Simulation summary

We ran r²SCAN on orthorhombic LaO$_{2}$ (space group Immm) and found that its V/N is 16.5 Å3/atom.
When orthorhombic InGa$_{2}$Al$_{2}$Sb$_{5}$ (space group Imm2) is calculated with PET-OMAD-S (machine-learned potential), the θ$_{D}$ from the mean sound velocity is 236.4 K.
We ran PBEsol on cubic Mn$_{2}$FeIn (space group F$\bar{4}$3m) (remark: not the ground state) and found that its theoretical density is 8.587 g/cm3, its mean NN distance is 2.602 Å, its a-axis lattice constant is 6.009 Å and its avg. NN distance at the In site (8 neighbors) is 2.602 Å.
When PbMg2ZnSe4 (space group Pm) is calculated with PET-MAD-S 1.6 (machine-learned potential) (remark: without LO-TO splitting), the ω$_{max}$(Γ) is 284 cm-1.
When BaSbAsO6 (space group P312) (at 4 GPa) is calculated with PBEsol (remark: without LO-TO splitting), the ω$_{max}$(Γ) is 697 cm-1.
When hexagonal MgHf$_{2}$B$_{6}$ (space group P6/mmm) is calculated with MS-B86bl, the average DOS within approximately ±0.2 eV of the Fermi level is 0.158 states/eV per atom.
When TaV3O10 (space group P1) is calculated with BEEF-vdW, the V/N is 11.3 Å3/atom.
We ran SG4 on ilmenite-type ZnTiO3 (space group R-3) (-1.2% biaxial strain in the (0001) plane) (remark: without LO-TO splitting) and found that its ω$_{max}$(Γ) is 703 cm-1.